DFT results

- HfTiWN3 [P3m1, no. 156]: PW91 volume 10.5 Å³/atom